First-principles data

With DFT (r2SCAN), we obtain for Ba on amorphous SiO2 (remark: a learned potential made the glass) an effective work function of 2.81 eV and a work function of the parted electrode of 2.28 eV.